According to HSE06 on r²SCAN geometries, an O atom (neighbours Ga at 1.99 Å (which has 5 O), Zn at 2.00 Å (4 O), In at 2.27 Å (6 O), In at 2.44 Å (6 O); H at 2.19 Å; 2.2 Å from the defect) at interstitial H (charge 0; as H on metal; nearest metals Zn at 1.7 Å, Ga at 2.2 Å, Ga at 2.7 Å, In at 2.9 Å and Zn at 3.2 Å) in amorphous InGaZnO4 (cooled at 3 K/ps) (remark: a learned potential made the glass; this form is never the stable one in HSE06) has a s-orbital spin population in the atom's PAW sphere of 0.009 electrons and a n_p↑ − n_p↓ within the atomic PAW sphere of 0.197 electrons.

At the DD-PBE0 on HSE06 geometries level, a Ge substitutional on Al next to an O vacancy in alpha-Al₂O₃ (charge 0, spin 1/2, about C1 symmetry, nucleus: Al with 5 O at 1.85 to 1.97 Å, 2.91 Å from the atom with the most spin) shows a spin density integrated over the atom's Voronoi cell of 0.206 electrons.

At the r²SCAN with half a core hole level, an O atom (neighbours Zn at 1.98 Å (which has 4 O), Zn at 1.99 Å (4 O), In at 2.24 Å (6 O), In at 2.38 Å (6 O)) in amorphous indium gallium zinc oxide with an atomic ratio of In:Ga:Zn = 5:1:3 (no defects, quench #1, broadening = 1 eV, energy calibrated to expt. ZnO peak) (remark: not checked against measurements; a learned potential made the glass) shows a X-ray absorption cross-section σ at O K-edge peak 1 of 3 of 0.89 Mb, an absolute height of the 2nd of 3 peaks in the oxygen K-edge absorption spectrum of 1.18 Mb and an O K-edge absorption cross section at the 3rd of 3 peaks of 0.48 Mb.

At the HSE06 level, substitutional In next to a Si self-interstitial in Si (lowest-energy configuration for each charge state) shows a change in defect formation energy at -1.5% volumetric strain under hydrostatic deformation, charge state 0 of 185 meV, a change in defect formation energy at +1.5% volumetric strain under hydrostatic deformation, charge state 0 of -184 meV and a change in defect formation energy at -1% strain under uniaxial stress along [110] for charge state 0, most favorable orientation of 32 meV.

According to ωB97X-D3(BJ), the reaction of AlCl₃ with Si₂H₆ to form Al(SiH₃)Cl₂ and SiH₃Cl in the gas phase has a new Al–Si bond length in the first product of 2.42 Å, a Mayer bond order of the new Al-Si bond in the first product of 0.97, a Hirshfeld charge q(Al) in the first product of 0.45 e, a r(Si–Cl) for the bond formed in the second product of 2.05 Å, a Mayer's bond order for the new silicon-chlorine bond in the second-listed product of 1.13 and a Hirshfeld partial charge q(Si) in the second product of 0.34 e.

According to LDA, polar orthorhombic (Pca21) HfO₂ with Ce on 6.25% of the cation sites (-3% biaxially strained (001) film, disorder represented by a single Hf₃₀Ce₂O₆₄ SQS, concerted polarization flip via Pbcm as the oxygens pass between cations from one side of their plane to the other) (remark: not checked against measurements) has a barrier height for polarization switching of 119.0 meV per formula unit, a relative energy of the reversed state (initial state = 0, dopants not redistributed) of -0.2 meV per formula unit and a P_s = ΔP/2 along the c axis of 69.4 μC/cm2.

At the rev-vdW-DF2 level, the band of the bend of GeH bonded to Ge and two Si (mixed with the bend of GeH bonded to three Si; 2 modes per cell) at the reacting site before the step Si-H* + MoO2Cl2 → Si-MoO2Cl* + HCl on H-passivated Si₀.₅Ge₀.₅(100)-2×1 surface with one H atom per dimer atom (computational cell 1.2 nm² in area) (remark: one random arrangement of the alloy) shows a harmonic vibrational frequency (intensity-weighted average) of 538 cm^-1.

According to ωB97M-V/C-PCM//B3LYP-D4, the H₂SO₄-assisted Si-O hydrolysis step in aqueous etching of SiO₂ (modeled by the SiF₃-OSi(OH)₃ cluster) (associative mechanism, 3 additional explicit waters, preformed etchant complex at 1 mol/L) (remark: this method missed its lab check; no saddle was found, so a constrained structure stands in for it) has a Gibbs energy of activation Δ‡G for TS1 measured from the isolated reactants (formation of the Si-O bond, 25 °C) of 31.8 kJ mol⁻¹.

According to r²SCAN+rVV10, a 6-atom Nb cluster on monolayer h-BN (unreacted with the surface) (remark: this method missed its lab check) has an energy of the heaped or upright form less the flat-lying form of -1.32 eV.

At the rev-vdW-DF2 level, the Al(N,N'-dimethylacetamidinate)Cl₂ fragment on Al/Ir-terminated IrAl(110) (Me-amd: N,N'-dimethylacetamidinate) shows a longest intra-adsorbate C-N bond length of 1.49 Å, a r(C–C) within the adsorbate of 1.51 Å and a longest intra-adsorbate Al-Cl bond length of 2.25 Å.

According to binary-encounter-Bethe (BEB) theory on Hartree-Fock orbitals with an ωB97M-V threshold, gaseous SnCl3(NHtBu) (name: (tert-butylamido)trichlorotin) (remark: not checked against measurements) has an electron-impact ionisation rate coefficient for Maxwellian electrons at kT = 2 eV of 3.5e-16 m³/s, an electron-impact ionisation rate coefficient for Maxwellian electrons at kT = 3 eV of 3.4e-15 m³/s, an electron-impact ionisation rate coefficient for Maxwellian electrons at kT = 5 eV of 2.6e-14 m³/s and an electron-impact ionisation rate coefficient for Maxwellian electrons at kT = 10 eV of 1.5e-13 m³/s.

At the r²SCAN+rVV10 level, the etch step (*O)2SiF(OH) + HF(g) + H2O(g) → (*O)2SiF2 + H2O(g) + H2O(g) (HF replacing OH, with H2O as the proton's relay) on a-SiO₂, surface OH number density = 4.1 per nm² (one Si at the site coordinated before the step to F at 1.59 Å and O at 1.59, 1.61 and 1.63 Å, 1.45 nm² simulation cell) (remark: this method missed its lab check on barriers; one patch of a glass that a learned potential made; one site of one small amorphous model; the products lie above the transition state; the reference surface relaxed to a lower form; the saddle covers only part of the step; the surface is metastable, as it has a lower form) shows an activation barrier relative to the adsorbed state of 0.59 eV, an apparent activation barrier relative to the separated reactants of -0.83 eV and a largest cumulative energy rise from any state to a later one on the reaction and desorption pathway of 1.19 eV.

According to r²SCAN+rVV10, a Cl atom (in Cl3Si; bonded to Si; one of 3 alike) of reacted SiCl4 (split into Cl3Si (on O) and Cl (on Mo)) on O-covered Mo(110) (0.50 ML, threefold sites, 2×1) (areal coverage of 0.89 per square nanometer) (remark: other products may be lower) has a bonded Cl–Si distance of 2.02 Å and a height along the surface normal, measured from the adsorbate-free slab's topmost heavy atom of 2.6 Å.

According to ωB97M-V/SMD//B3LYP-D4, the cleavage of the Si–F bond in SiF₃-F by aqueous NH₃ (3 added explicit waters, c(etchant) = 1 mol/L, along the associative path) (remark: this method missed its lab check) has an electronic energy of the fourth transition state relative to the separated reactants (Si-F breaks and 3 H transfers) of -62.5 kJ/mol and an E_el(product complex) − E_el(separated reactants) of -79.8 kJ mol⁻¹.

At the LDA on r²SCAN+rVV10 geometries level, a short-circuited SrVO₃/PbZr₀.₅Ti₀.₅O₃/SrVO₃ (001) capacitor with a tetragonal P4mm film and VO₂-terminated electrodes (17 cation planes thick, ending in PbO, ordered alloy, cubic perovskite SrVO3 strained to fit the film, abrupt single-domain model) (remark: the same calculation in r2SCAN+rVV10 missed its lab check; sensitive to spin; a band edge is near the Fermi level in r2SCAN+rVV10, so carriers may spill into the film; includes any change in the interface's bonding) shows an electron barrier change ΔΦ_n upon polarization switching (away from the electrode minus toward it) of 1.07 eV.

According to RPBE//rev-vdW-DF2, CH₃CH(CH₃)NCHCHNC(CH₂)CH₃ on the Al/Ni-terminated (110) surface of NiAl (remark: the same calculation in rev-vdW-DF2 missed its lab check) has a chemisorption or physisorption energy (negative if bound) of -0.03 eV and a formation energy relative to CH₄(g), NH₃(g) and H₂(g) of 10.81 eV.

At the LAK + Landauer transport level, the (101) symmetric tilt grain boundary about the [010] axis in θ-CuAl₂, with Ni replacing Cu (solute coverage 1.08 atoms/nm²) (remark: the same calculation in r2SCAN missed its lab check on pure metals' clean boundaries; a lower structure of the clean boundary exists; may not be converged) shows an excess specific resistance relative to the clean boundary of 0.023 fΩ m², an AR of 0.700 fΩ m², an average electron reflection coefficient of 40.1 % and a specific Landauer conductance (per unit area) of 0.5731 ×10¹⁵ S/m².

At the one-shot HSE06 on r²SCAN+rVV10 orbitals and geometries level, a free-standing Hf₀.₅Zr₀.₅O₂ slab (parent phase: non-polar orthorhombic Pbcn, orientation: (111), cation layers: 2) (indices based on a 4.9 × 5.7 × 5.2 Å unit cell, layered Hf/Zr ordering, bare surfaces) (remark: not checked against measurements) shows an E(parent bulk) − E(monoclinic P21/c bulk) of 82.2 meV per cation.

At the LDA on r²SCAN+rVV10 geometries level, an unsupported (110) nanosheet comprising 8 cationic layers of orthorhombic Pca21-HfO₂ (polar axis [001], H₂O-covered surfaces (4 H₂O/36 Å² each)) (remark: the same calculation in r2SCAN+rVV10 missed its lab check) shows a surface energy γ (mean of both faces, relative to the crystal and free H2O at 0 K) of -1.2 J/m2 and a reaction energy per H₂O taken up by the bare film (negative if exothermic) of -1.747 eV.

At the r²SCAN ΔSCF on r²SCAN+rVV10 geometries level, a surface Al atom (bonded to 3 N, and to Cl of the adsorbate; level with the adsorbate-free surface's top heavy atom) beside reacted AlMe2Cl (split into CH3AlCl (on Al and N) and CH3 (on Al)) on clean AlN(101̄0) (areal coverage of 1.08 per square nanometer) (remark: its lab check passed, but had no case like this; its calibration, in a metal, may not carry over; other products may be lower) shows a binding energy E_b of the aluminum 2p3/2 level with respect to the vacuum level of the surface without adsorbates (calibrated to one measured line) of 78.19 eV.

At the vdW-DF2 level, HfCp2Cl2 adsorbed on Ru(0001), with a full layer of H in fcc hollows (molecular adsorbate, areal density 0.99 nm⁻²) (remark: not checked against measurements) shows an E_slab+ads − E_slab − E_ads,free of -0.61 eV.

At the r²SCAN molecular dynamics level, one impact of a neutral 25 eV Ar atom on rearranged form of amorphous Si3N4 with F and NH (incident along the normal, on a line that passes 0.33 Å from H 1.0 Å below the top and 0.78 Å from N 1.8 Å below the top, slab at 0 K, depths below the host's highest atom, negative above it) (remark: one trajectory, not a mean; a learned potential made the glass) shows a depth coordinate of the projectile at time 37.5 fs of 1.17 Å, a depth coordinate of the projectile at time 49.7 fs of 1.71 Å, a depth coordinate of the projectile at time 82 fs of 2.55 Å, a depth coordinate of the projectile at time 161.3 fs of 1.34 Å, a depth coordinate of the projectile at time 227.8 fs of -0.43 Å and a depth coordinate of the projectile at time 271.7 fs of -1.66 Å.

At the r²SCAN + T-matrix and Boltzmann transport level, Pd on C's site in 4H-SiC (P63mc) (4H polytype, hexagonal (h) C site, charge +2, no free-carrier scattering, averaged over directions) (remark: this method missed its lab check on dopants that give free carriers; the defect's scattering is probably a little low) shows a critical defect density n_c for a 10% loss of lattice thermal conductivity (LTC) at 300 K of 2.2e+18 cm^-3 and a critical defect density n_c for a 50% loss of lattice thermal conductivity (LTC) at 300 K of 4.9e+19 cm^-3.

According to r²SCAN with semicore states, an In atom (bonded to 5 O at 2.04 to 2.39 Å) in In₂O₃ in the amorphous phase (quenched structure 4, no defects) (remark: such values missed their lab check, which had only other elements; a learned potential made the glass) has an indium-115 quadrupolar coupling C_Q of -335 MHz.